Formula & Space group & Functional & ΔE$_f$ [eV/atom] & expt. \\
\hline
Cu3ZnTe4 & Cm & r2SCAN+rVV10 & -0.17 & - \\
trigonal Ti$_2$Se$_5$ & P$\bar{3}$m1, no. 164 & r2SCAN+rVV10 & -1.08 & - \\
trigonal Th$_8$SbAs$_3$O$_4$N$_4$ & P3m1, no. 156 & r2SCAN+rVV10 & -2.50 & - \\
tetragonal Co$_4$AgZn$_5$ & P4/mmm, no. 123 & DFT-PBEsol & 0.00 & - \\
tetragonal MoFePt$_2$ & I4/mmm, no. 139 & DFT (r2SCAN) & -0.27 & - \\
monoclinic Ba$_9$B$_{60}$O$_{20}$ & P2$_1$, no. 4 & DFT (r2SCAN) & -1.30 & - \\
orthorhombic Sc$_2$Ag$_3$Ge$_3$ & Amm2, no. 38 & DFT (r2SCAN) & -0.35 & - \\
orthorhombic TaGaC & Cmce, no. 64 & DFT (r2SCAN) & -0.41 & - \\
orthorhombic Sc$_2$Ge & Pmma, no. 51 & DFT (r2SCAN) & -0.79 & - \\
monoclinic CaNiAu$_5$As$_3$ & P2$_1$/c, no. 14 & DFT (r2SCAN) & -0.31 & - \\
triclinic BiTiSiO$_5$ & P$\bar{1}$, no. 2 & r2SCAN+U+rVV10 & -2.62 & - \\
trigonal manganese disulfide (MnS$_2$) & P$\bar{3}$m1, no. 164 & r2SCAN+rVV10 & -0.80 & MnS2 (hauserite, Pa-3): formation enthalpy = -0.7732 eV/atom (298.15 K) \\
Bi2Pa2NpHfO12 & Cm & hybrid DFT (HSE06) & -2.98 & - \\
orthorhombic Fr$_2$PtSb$_2$ & Cmcm, no. 63 & r2SCAN+rVV10 & -0.56 & - \\
Tl2GeS3 & Cmc21 & DFT (r2SCAN) & -0.44 & - \\
orthorhombic SrHf$_2$O$_5$ & Cmmm, no. 65 & DFT (r2SCAN) & -3.60 & - \\